Computed values

optB86b-vdW gives a bilayer of GaSe-type GaInSe2 (Se-Ga-In-Se from the bottom) on GaSe-type GaInSe2 (Se-In-Ga-Se from the bottom) in AbbA AbbA stacking (sites lettered from the bottom, anions in capitals) (remark: not checked against measurements; sensitive to the choice of valence shells) a ΔE vs. AbbA BccB stacking of 84.45 meV per unit cell and an interlayer separation measured between the facing planes of atoms of 3.850 Å. r2SCAN+rVV10 predicts that a bilayer of GaSe-type GaInS2 (S-Ga-In-S from the bottom) on GaSe in AbbA CaaC stacking (sites lettered from the bottom, anions in capitals, strained to a common lattice) (remark: not checked against measurements) has a ΔE vs. AbbA BccB stacking of 0.72 meV per unit cell, an interlayer separation measured between the facing planes of atoms of 3.224 Å, a ΔV (top vacuum − bottom vacuum) of -390.9 mV, an in-plane rigid-layer mode frequency of 14.1 cm-1, an interlayer breathing mode frequency in the rigid-layer approximation of 26.0 cm-1 and an interlayer electron transfer (bottom to top) of 0.09 ×10¹² cm⁻². DFT-LDA gives 2L GaSe (parallel, AbbA BccB → AbbA CaaC midpoint) (at +4% biaxial strain, sites lettered from the bottom, anions in capitals) (remark: not checked against measurements) a ΔE vs. AbbA BccB stacking of 20.15 meV per unit cell and an interlayer separation measured between the facing planes of atoms of 3.152 Å. optB86b-vdW predicts that a bilayer of GaSe-type Ga2SSe (Se-Ga-Ga-S from the bottom) on GaSe in AbbA AbbA stacking (sites lettered from the bottom, anions in capitals, strained to a common lattice) (remark: not checked against measurements; sensitive to the choice of valence shells) has a ΔE vs. AbbA BccB stacking of 66.76 meV per unit cell and an interlayer separation measured between the facing planes of atoms of 3.850 Å. optB86b-vdW predicts that a bilayer of GaSe-type In2SeTe (Se-In-In-Te from the bottom) on GaSe-type In2SeTe (Te-In-In-Se from the bottom) in AbbA AbbA stacking (sites lettered from the bottom, anions in capitals) (remark: not checked against measurements; sensitive to the choice of valence shells) has a ΔE vs. AbbA BccB stacking of 113.03 meV per unit cell and an interlayer separation measured between the facing planes of atoms of 3.807 Å. optB86b-vdW predicts that a parallel bilayer of GaSe-type AlSe on GaSe in AbbA AbbA stacking (sites lettered from the bottom, anions in capitals, strained to a common lattice) (remark: not checked against measurements; sensitive to the choice of valence shells) has a ΔE vs. AbbA BccB stacking of 67.42 meV per unit cell and an interlayer separation measured between the facing planes of atoms of 3.858 Å. HSE06-D3(BJ) on r2SCAN+rVV10 geometries predicts that a bilayer of GaSe-type GaInS2 (S-Ga-In-S from the bottom) in AbbA AbbA stacking (sites lettered from the bottom, anions in capitals) (remark: not checked against measurements; sensitive to the layer spacing, which this method didn't relax) has a ΔE vs. AbbA BccB stacking of 106.37 meV per unit cell.